First-principles data

scalar-relativistic CCSD(T) run on free pair of neutral zinc and germanium atoms, lowest-energy state found, zero impact parameter, as a function of c.m. collision energy (remark: not checked against measurements) finished: closest-approach distance at 1 eV = 1.868 Å, closest-approach distance at 3 eV = 1.730 Å, closest-approach distance at 10 eV = 1.503 Å, closest-approach distance at 30 eV = 1.259 Å, closest-approach distance at 100 eV = 1.003 Å, closest-approach distance at 300 eV = 0.795 Å
scalar-relativistic LDA run on an isolated pair of neutral Ne and W atoms, lowest electronic state found, head-on collision, by centre-of-mass energy (remark: not checked against measurements) finished: closest-approach distance at 1000 eV = 0.511 Å, closest-approach distance at 3000 eV = 0.3503 Å
scalar-relativistic PBE0 run on free pair of neutral selenium and iodine atoms, lowest-energy state found, zero impact parameter, as a function of c.m. collision energy (remark: not checked against measurements) finished: closest-approach distance at 1 eV = 1.963 Å, closest-approach distance at 3 eV = 1.879 Å, closest-approach distance at 10 eV = 1.708 Å, closest-approach distance at 30 eV = 1.485 Å, closest-approach distance at 100 eV = 1.189 Å, closest-approach distance at 300 eV = 0.924 Å
scalar-relativistic LDA run on free pair of neutral fluorine and cobalt atoms, lowest-energy state found, zero impact parameter, as a function of c.m. collision energy (remark: not checked against measurements) finished: closest-approach distance at 1 eV = 1.240 Å, closest-approach distance at 3 eV = 1.203 Å, closest-approach distance at 10 eV = 1.111 Å, closest-approach distance at 30 eV = 0.968 Å, closest-approach distance at 100 eV = 0.756 Å, closest-approach distance at 300 eV = 0.565 Å
scalar-relativistic PBE0 run on an isolated pair of neutral P and Te atoms, lowest electronic state found, head-on collision, by centre-of-mass energy (remark: not checked against measurements) finished: closest-approach distance at 1 eV = 1.795 Å, closest-approach distance at 3 eV = 1.727 Å, closest-approach distance at 10 eV = 1.582 Å, closest-approach distance at 30 eV = 1.372 Å, closest-approach distance at 100 eV = 1.074 Å, closest-approach distance at 300 eV = 0.812 Å
scalar-relativistic ωB97M-V run on free pair of neutral potassium and krypton atoms, lowest-energy state found, zero impact parameter, as a function of c.m. collision energy (remark: not checked against measurements) finished: closest-approach distance at 1 eV = 2.523 Å, closest-approach distance at 3 eV = 2.196 Å, closest-approach distance at 10 eV = 1.828 Å, closest-approach distance at 30 eV = 1.474 Å, closest-approach distance at 100 eV = 1.093 Å, closest-approach distance at 300 eV = 0.805 Å
scalar-relativistic ωB97M-V run on free pair of neutral silicon and germanium atoms, lowest-energy state found, zero impact parameter, as a function of c.m. collision energy (remark: not checked against measurements) finished: closest-approach distance at 1000 eV = 0.4796 Å, closest-approach distance at 3000 eV = 0.3184 Å
scalar-relativistic Hartree-Fock run on free pair of neutral aluminum and chlorine atoms, lowest-energy state found, zero impact parameter, as a function of c.m. collision energy (remark: not checked against measurements) finished: closest-approach distance at 1000 eV = 0.4143 Å, closest-approach distance at 3000 eV = 0.2495 Å
scalar-relativistic r2SCAN run on an isolated pair of neutral Ca and I atoms, lowest electronic state found, head-on collision, by centre-of-mass energy (remark: not checked against measurements) finished: closest-approach distance at 1000 eV = 0.608 Å, closest-approach distance at 3000 eV = 0.4168 Å
scalar-relativistic MP2 run on free pair of neutral iron and zirconium atoms, lowest-energy state found, zero impact parameter, as a function of c.m. collision energy (remark: not checked against measurements; less sure, as one determinant describes the pair poorly; far from CCSD(T), as second order isn't enough) finished: closest-approach distance at 1 eV = 1.379 Å, closest-approach distance at 3 eV = 1.355 Å, closest-approach distance at 10 eV = 1.288 Å, closest-approach distance at 30 eV = 1.172 Å
scalar-relativistic LDA run on free pair of neutral strontium and tin atoms, lowest-energy state found, zero impact parameter, as a function of c.m. collision energy (remark: not checked against measurements) finished: closest-approach distance at 1000 eV = 0.691 Å, closest-approach distance at 3000 eV = 0.4855 Å
scalar-relativistic Hartree-Fock run on free pair of neutral sodium and rubidium atoms, lowest-energy state found, zero impact parameter, as a function of c.m. collision energy (remark: not checked against measurements) finished: closest-approach distance at 1 eV = 2.602 Å, closest-approach distance at 3 eV = 2.076 Å, closest-approach distance at 10 eV = 1.642 Å, closest-approach distance at 30 eV = 1.305 Å, closest-approach distance at 100 eV = 0.947 Å, closest-approach distance at 300 eV = 0.700 Å
scalar-relativistic ωB97M-V run on an isolated pair of neutral B and Al atoms, lowest electronic state found, head-on collision, by centre-of-mass energy (remark: not checked against measurements) finished: closest-approach distance at 1000 eV = 0.2589 Å, closest-approach distance at 3000 eV = 0.1388 Å
scalar-relativistic MP2 run on free pair of neutral bromine and yttrium atoms, lowest-energy state found, zero impact parameter, as a function of c.m. collision energy (remark: not checked against measurements) finished: closest-approach distance at 1 eV = 1.885 Å, closest-approach distance at 3 eV = 1.822 Å, closest-approach distance at 10 eV = 1.671 Å, closest-approach distance at 30 eV = 1.453 Å, closest-approach distance at 300 eV = 0.876 Å, closest-approach distance at 1000 eV = 0.626 Å
scalar-relativistic CCSD(T) run on free pair of neutral niobium and mercury atoms, lowest-energy state found, zero impact parameter, as a function of c.m. collision energy (remark: not checked against measurements) finished: closest-approach distance at 1 eV = 2.286 Å, closest-approach distance at 3 eV = 2.088 Å, closest-approach distance at 10 eV = 1.813 Å, closest-approach distance at 30 eV = 1.533 Å, closest-approach distance at 100 eV = 1.229 Å, closest-approach distance at 300 eV = 0.979 Å
scalar-relativistic ωB97M-V run on free pair of neutral calcium and manganese atoms, lowest-energy state found, zero impact parameter, as a function of c.m. collision energy (remark: not checked against measurements) finished: closest-approach distance at 1 eV = 2.659 Å, closest-approach distance at 3 eV = 1.920 Å, closest-approach distance at 10 eV = 1.452 Å, closest-approach distance at 30 eV = 1.183 Å, closest-approach distance at 100 eV = 0.911 Å, closest-approach distance at 300 eV = 0.695 Å